L21 Ru<sub>2</sub>MnGa, Ru hopping between interstitial positions, path: the easiest by r2SCAN on a learned potential's paths => migration barrier 0.58 eV